Computed values

[r²SCAN+rVV10] parallel-plate capacitor of wurtzite-type AlN(0001) with both Pt(111) plates grounded, 8 cation planes thick, fcc Pt strained to fit the film, abrupt single-domain model, with 1/3 N added for each outermost cation at its top interface, polarized away from the top interface, planes counted from the interface that the polarization points away from (remark: not checked against measurements; an electrode reconstructed): layer-resolved out-of-plane cation–anion polar shift (cation layer 7) = 0.60 angstrom, layer-resolved out-of-plane cation–anion polar shift (cation layer 8) = 0.64 angstrom
[r²SCAN+rVV10] (001)-oriented tetragonal BaTiO3 film (P4mm) sandwiched between shorted oxygen-terminated IrO2(110) electrodes, 11 cation planes thick, ending in TiO2, rutile IrO2 strained to fit the film, abrupt single-domain model, polarity named as it started, planes counted from the interface that the polarization points away from (remark: not checked against measurements; the film didn't stay uniform, so its phase and any polarization are only the starting ones): layer-resolved out-of-plane cation–anion polar shift (cation layer 7) = 0.07 angstrom, layer-resolved out-of-plane cation–anion polar shift (cation layer 8) = 0.05 angstrom, layer-resolved out-of-plane cation–anion polar shift (cation layer 9) = 0.07 angstrom, layer-resolved out-of-plane cation–anion polar shift (cation layer 10) = 0.04 angstrom, layer-resolved out-of-plane cation–anion polar shift (cation layer 11) = -0.01 angstrom
[r²SCAN+rVV10] a shorted capacitor of tetragonal (P4mm) KNbO3 (001) between Rh(001) electrodes, 16 cation planes thick, ending in NbO2 below and KO above, fcc Rh strained to fit the film, abrupt single-domain model, polarized toward the top interface, planes counted from the interface that the polarization points away from (remark: not checked against measurements): layer-resolved out-of-plane cation–anion polar shift (cation layer 7) = 0.15 angstrom, layer-resolved out-of-plane cation–anion polar shift (cation layer 8) = 0.10 angstrom, layer-resolved out-of-plane cation–anion polar shift (cation layer 9) = 0.15 angstrom, layer-resolved out-of-plane cation–anion polar shift (cation layer 10) = 0.10 angstrom, layer-resolved out-of-plane cation–anion polar shift (cation layer 11) = 0.15 angstrom, layer-resolved out-of-plane cation–anion polar shift (cation layer 12) = 0.10 angstrom